First-principles data

Task: estimate the r2SCAN result for HfSi₂ (hafnium disilicide) (space group Cmcm) (C49-type, c < a < b, uniaxial tensile stress along [010], other stress components zero).
Answer: ε_trans along [100] at ε_axial = +1% -0.2 %, ε_trans along [100] at ε_axial = +2.5% -0.6 %, ε_trans along [100] at ε_axial = +5% -1.1 %, ε_trans along [100] at ε_axial = +7.5% -1.7 %, ε_trans along [100] at ε_axial = +10% -2.1 % and ε_trans along [100] at ε_axial = +12.5% -2.4 %

Q: What does r2SCAN give for IrSi (space group Pnma) (MnP-type structure, axes b < a < c, in tension along [100], other stresses relaxed)?
A: The transverse strain perpendicular to the loading direction and to [010] at 6.2% tensile strain is -0.2 % and the transverse strain perpendicular to the loading direction and to [010] at 7.5% tensile strain is 0.4 %.

Q: What does r2SCAN give for V2AlC (space group P63/mmc) (MAX-phase structure, in tension along [0001], other stresses relaxed)?
A: The ε_trans along [21̄1̄0] at ε_axial = +1% is -0.2 %, the ε_trans along [21̄1̄0] at ε_axial = +2.5% is -0.5 %, the ε_trans along [21̄1̄0] at ε_axial = +5% is -1.0 %, the ε_trans along [21̄1̄0] at ε_axial = +7.5% is -1.3 %, the ε_trans along [21̄1̄0] at ε_axial = +10% is -1.6 % and the ε_trans along [21̄1̄0] at ε_axial = +12.5% is -1.8 %.

Q: What does r2SCAN give for ZrSi₂ (zirconium disilicide) (space group Cmcm) (C49-type, c < a < b, uniaxial tensile stress along [001], other stress components zero) (remark: past the first instability in r2SCAN)?
A: The transverse strain perpendicular to the loading direction and to [100] at 25% tensile strain is -4.7 % and the transverse strain perpendicular to the loading direction and to [100] at 27.5% tensile strain is -4.9 %.

Task: estimate the r2SCAN result for Ru (ruthenium) (space group Fm3̄m) ([111] tensile test at a constant confining pressure of 4 GPa, other stresses relaxed, stress and strain measured from the hydrostatically compressed state) (remark: past the first instability in r2SCAN).
Answer: ε_trans along [11̄0] at ε_axial = +20% -2.7 %, ε_trans along [11̄0] at ε_axial = +22.5% -3.0 % and ε_trans along [11̄0] at ε_axial = +25% -3.4 %

Q: What does r2SCAN give for Al₃Ir (space group P6₃/mmc) (structure type Na₃As, tensile axis ∥ [101̄0], other σij = 0)?
A: The ε_trans along [1̄21̄0] at ε_axial = +13.1% is -5.8 %, the ε_trans along [1̄21̄0] at ε_axial = +13.4% is -6.4 %, the ε_trans along [1̄21̄0] at ε_axial = +13.8% is -6.8 % and the ε_trans along [1̄21̄0] at ε_axial = +15% is -8.8 %.

Task: estimate the r2SCAN result for NbN (niobium nitride) (space group Fm3̄m) ([111] tensile test at a constant confining pressure of 4 GPa, other stresses relaxed, stress and strain measured from the hydrostatically compressed state) (remark: in r2SCAN the structure is unstable, or nearly so, even before it's strained).
Answer: ε_trans along [11̄0] at ε_axial = +45% -9.0 %, ε_trans along [11̄0] at ε_axial = +47.5% -9.1 %, ε_trans along [11̄0] at ε_axial = +50% -9.3 %, ε_trans along [11̄0] at ε_axial = +52.5% -9.4 %, ε_trans along [11̄0] at ε_axial = +55% -9.5 % and ε_trans along [11̄0] at ε_axial = +57.5% -9.6 %

Q: What does r2SCAN give for BAs (boron arsenide) (space group F4̄3m) ([111] tensile test at a constant confining pressure of 4 GPa, other stresses relaxed, stress and strain measured from the hydrostatically compressed state)?
A: The transverse strain perpendicular to the loading direction and to [11̄0] at 15% tensile strain is -0.8 %, the transverse strain perpendicular to the loading direction and to [11̄0] at 17.5% tensile strain is -0.9 % and the transverse strain perpendicular to the loading direction and to [11̄0] at 20% tensile strain is -0.9 %.

Q: What does r2SCAN give for an ordered alloy with manganese at a site fraction x = 1/8 on the titanium sublattice of TiN (titanium nitride) (space group Fm3̄m) (neutral Ti7MnN8 cell of symmetry Fm-3m, in tension along [100], other stresses relaxed)?
A: The transverse strain perpendicular to the loading direction and to [010] at 15% tensile strain is -2.4 %, the transverse strain perpendicular to the loading direction and to [010] at 17.5% tensile strain is -2.8 % and the transverse strain perpendicular to the loading direction and to [010] at 20% tensile strain is -3.2 %.

Task: estimate the r2SCAN result for NaCl (sodium chloride) (space group Fm3̄m) (tensile loading in the [100] direction, uniaxial stress state).
Answer: transverse strain perpendicular to the loading direction and to [010] at 1% tensile strain -0.2 %, transverse strain perpendicular to the loading direction and to [010] at 2.5% tensile strain -0.4 %, transverse strain perpendicular to the loading direction and to [010] at 5% tensile strain -0.7 %, transverse strain perpendicular to the loading direction and to [010] at 7.5% tensile strain -1.0 %, transverse strain perpendicular to the loading direction and to [010] at 8.1% tensile strain -1.1 % and transverse strain perpendicular to the loading direction and to [010] at 8.8% tensile strain -1.1 %

Task: estimate the r2SCAN result for CoAl (cobalt aluminide) (space group Pm3̄m) (compression ∥ [100], all other σij = 0) (remark: run without spin, though a magnetic state lies lower at the highest stress).
Answer: lateral strain ε_lat parallel to [010] at 0.8% axial shortening 0.2 %, lateral strain ε_lat parallel to [010] at 2% axial shortening 0.5 %, lateral strain ε_lat parallel to [010] at 4% axial shortening 1.1 % and lateral strain ε_lat parallel to [010] at 6% axial shortening 1.6 %

Q: What does r2SCAN give for Hf (hafnium) (space group P6₃/mmc) (tensile loading in the [101̄0] direction, uniaxial stress state)?
A: The ε_trans along [1̄21̄0] at ε_axial = +1% is -0.3 %, the ε_trans along [1̄21̄0] at ε_axial = +2.5% is -0.7 % and the ε_trans along [1̄21̄0] at ε_axial = +5% is -1.3 %.